* tetragonal perovskite SrRuO<sub>3</sub> (I4/mcm): DFT-r2SCAN lattice constant a 5.515 Å, lattice constant c 7.979 Å
* triclinic ordered NbAs<sub>0.125</sub>P<sub>0.875</sub> (P1): DFT-PBEsol lattice constant a 4.719 Å, lattice constant b 6.133 Å, lattice constant c 9.435 Å
* orthorhombic Si<sub>3</sub>C<sub>4</sub> (Imm2), Ga<sub>Si</sub> (site 6 of 6), 16.7% Ga: DFT-r2SCAN lattice constant a 2.923 Å, lattice constant b 3.019 Å, lattice constant c 31.80 Å, mean distance from the doped site to its 4 nearest neighbours 2.000 Å, change in volume per atom 2.175 %
* trigonal RbMgSbBr<sub>6</sub> (P312): DFT-HSE06 lattice constant a 7.134 Å, lattice constant c 7.721 Å
* rhombohedral HfSeH<sub>2</sub> (R-3m): HSE06+D3 lattice constant a 3.456 Å, lattice constant c 29.33 Å, density 8.521 g/cm³, mean distance to the nearest neighbour 2.179 Å, mean spacing of the layers 9.776 Å
* rhombohedral Ga<sub>2</sub>AlAs<sub>3</sub> (R3), Ge<sub>Al</sub> (site 1 of 2), 1 in 8: DFT-r2SCAN lattice constant a 6.946 Å, lattice constant c 19.77 Å, mean distance from the doped site to its 4 nearest neighbours 2.505 Å, change in volume per atom 0.688 %
* trigonal Ge<sub>2</sub>Si (P-3m1): DFT-HSE06 lattice constant a 3.958 Å, lattice constant c 9.693 Å, density 4.377 g/cm³, mean distance to the nearest neighbour 2.415 Å, shortest distance between two atoms other than H 2.401 Å
* rhombohedral GeSb<sub>2</sub>Te<sub>4</sub> (R3m), Cd<sub>Sb</sub> (site 1 of 2), 1 in 8: r2SCAN+rVV10 lattice constant a 4.209 Å, lattice constant c 42.37 Å, mean distance from the doped site to its 6 nearest neighbours 3.014 Å, change in volume per atom -1.850 %
* HfAuIn (F-43m), Cd substituting for Au, 1 in 16: DFT-r2SCAN lattice constant a 6.439 Å, mean distance from the doped site to its 8 nearest neighbours 2.837 Å, change in volume per atom 0.447 %
* Au3SnP7 (P21/m), Sb substituting for Sn, 1 in 4: DFT-r2SCAN lattice constant a 6.337 Å, lattice constant b 11.07 Å, lattice constant c 6.466 Å, mean distance from the doped site to its 6 nearest neighbours 2.761 Å, change in volume per atom 0.464 %
* tetragonal Ca<sub>3</sub>AgIn<sub>2</sub> (P4/mmm): DFT-r2SCAN lattice constant a 3.785 Å, lattice constant c 11.40 Å, density 4.653 g/cm³, mean distance to the nearest neighbour 3.260 Å, shortest distance between two atoms 3.218 Å
* trigonal HfSnSe<sub>2</sub>Te<sub>2</sub> (P3m1), I<sub>Te</sub> (next to 3 Sn), 1 in 8: r2SCAN+D3(BJ) lattice constant a 3.921 Å, lattice constant c 13.15 Å, mean distance from the doped site to its 3 nearest neighbours 3.103 Å, change in volume per atom 1.358 %
* Co6Pd (R-3m): DFT-r2SCAN lattice constant a 2.545 Å, lattice constant c 43.13 Å
* Pt2Sn5 (R-3m): DFT-r2SCAN lattice constant a 4.574 Å, lattice constant c 27.55 Å, density 9.815 g/cm³, mean distance to the nearest neighbour 2.796 Å, shortest distance between two atoms 2.750 Å
* tetragonal MoNi<sub>14</sub>Ge (P4/mmm), Pt<sub>Ni</sub> (site 4 of 5), 1 in 28: DFT-PBEsol lattice constant a 5.024 Å, lattice constant c 6.963 Å, mean distance from the doped site to its 12 nearest neighbours 2.560 Å, change in volume per atom 1.804 %
* Ba4N2F (R-3m), O substituting for N, 1 in 8: DFT-r2SCAN lattice constant a 3.981 Å, lattice constant c 42.70 Å, mean distance from the doped site to its 6 nearest neighbours 2.757 Å, change in volume per atom -1.196 %
* alpha-TiAu, Cu<sub>Au</sub>, 1 in 16: DFT-r2SCAN lattice constant a 3.313 Å, lattice constant c 6.076 Å, mean distance from the doped site to its 14 nearest neighbours 2.948 Å, change in volume per atom -0.921 %
* trigonal ordered Hf<sub>0.8</sub>Zr<sub>0.2</sub>S<sub>1.6</sub>Te<sub>0.4</sub> (P3m1), As<sub>S</sub> (site 2 of 8), 1 in 24: r2SCAN+D3(BJ) lattice constant a 3.699 Å, lattice constant c 30.27 Å, mean distance from the doped site to its 3 nearest neighbours 2.652 Å, change in volume per atom -0.250 %
* hexagonal Sc<sub>2</sub>Mn<sub>3</sub>Fe (P6<sub>3</sub>/mmc), Lu<sub>Sc</sub>, 1 in 12: DFT-PBEsol lattice constant a 4.763 Å, lattice constant c 8.150 Å, mean distance from the doped site to its 16 nearest neighbours 2.885 Å, change in volume per atom 0.600 %
* rhombohedral InGaZnO<sub>4</sub> (R3m), Sc<sub>Ga</sub>, 1 in 7: DFT-r2SCAN lattice constant a 3.321 Å, lattice constant c 25.88 Å, mean distance from the doped site to its 5 nearest neighbours 2.033 Å, change in volume per atom 1.071 %
* trigonal ordered NbSnS<sub>3.5</sub>Se<sub>0.5</sub> (P3m1), Ga<sub>Nb</sub> (next to 3 S and 3 Se), 1 in 6: r2SCAN+D3(BJ) lattice constant a 3.569 Å, lattice constant c 23.69 Å, mean distance from the doped site to its 6 nearest neighbours 2.525 Å, change in volume per atom 1.198 %
* orthorhombic YNi<sub>3</sub>Zn<sub>2</sub> (Cmmm): DFT-r2SCAN lattice constant a 5.043 Å, lattice constant b 8.480 Å, lattice constant c 4.022 Å
* hexagonal MoNiAs (P-62m): DFT-r2SCAN lattice constant a 5.977 Å, lattice constant c 3.887 Å, density 9.512 g/cm³, mean distance to the nearest neighbour 2.382 Å, shortest distance between two atoms 2.294 Å
* La2Ga2Sn (P4/mbm), Al substituting for Sn, 1 in 6: DFT-r2SCAN lattice constant a 7.465 Å, lattice constant c 4.705 Å, mean distance from the doped site to its 4 nearest neighbours 2.880 Å, change in volume per atom -0.734 %
* RbNaCdO<sub>2</sub>, (001) thin film, about 7 Å thick (on the ordered crystal's own axes): DFT-PBEsol lattice constant a 7.443 Å, lattice constant b 10.02 Å, mean distance to the nearest neighbour 2.242 Å, height between the outermost atoms 5.835 Å
* MnFe4Co2 (Fmm2), Ru substituting for Fe (next to 6 Fe and 2 Mn), 12.5% Ru: DFT-PBEsol lattice constant a 2.790 Å, lattice constant b 4.003 Å, lattice constant c 27.88 Å, mean distance from the doped site to its 8 nearest neighbours 2.478 Å, change in volume per atom 2.676 %
* trigonal ordered Ga<sub>0.875</sub>Al<sub>0.125</sub>N (P3m1), C<sub>N</sub> (site 6 of 8), 12.5% C: DFT-r2SCAN lattice constant a 3.171 Å, lattice constant c 20.94 Å, mean distance from the doped site to its 4 nearest neighbours 2.008 Å, change in volume per atom 1.286 %
* tetragonal Rh<sub>5</sub>Sn<sub>7</sub> (I4mm): DFT-r2SCAN lattice constant a 8.571 Å, lattice constant c 6.433 Å
* Tl3PO4 (P63), As substituting for P, 1 in 4: DFT-r2SCAN lattice constant a 8.578 Å, lattice constant c 5.119 Å, mean distance from the doped site to its 4 nearest neighbours 1.698 Å, change in volume per atom 1.800 %
* orthorhombic Ca<sub>2</sub>Au<sub>4</sub>Zn<sub>3</sub>Ga (C222): DFT-r2SCAN lattice constant a 5.995 Å, lattice constant b 6.031 Å, lattice constant c 11.07 Å
* KIO3 (R3), N substituting for O (site 2 of 4), 1 in 24: DFT-r2SCAN lattice constant a 12.58 Å, lattice constant c 7.812 Å, mean distance from the doped site to its nearest neighbour 1.908 Å, change in volume per atom 0.361 %
* orthorhombic MgNiSi (Pnma), Cu<sub>Ni</sub>, 1 in 8: DFT-r2SCAN lattice constant a 6.348 Å, lattice constant b 3.966 Å, lattice constant c 6.763 Å, mean distance from the doped site to its 4 nearest neighbours 2.397 Å, change in volume per atom 0.908 %